DFT results

The reaction O-H* + Ru(chd)(CO)3 → O-Ru(CO)3(chd·H)* (Ru(chd)(CO)3 = tricarbonyl(1,3-cyclohexadiene)ruthenium) at a full inhibitor layer of acetic acid (bound by AcOH + OH* → C2H3O2* + H2O; 3.4 per nm²) on OH-terminated amorphous SiO2 (4.1 OH nm⁻²) (surface cell area 1.45 nm², p = 10 Pa) was studied in transition-state theory on HSE06-D3(BJ)//r²SCAN+rVV10 (remark: not checked against measurements; one patch of a glass that a learned potential made; the slab has a lower form; with estimated vibrations), where its log10 k_fwd (k_fwd in s⁻¹, adsorbed reactant) at 250 °C equals -18.8.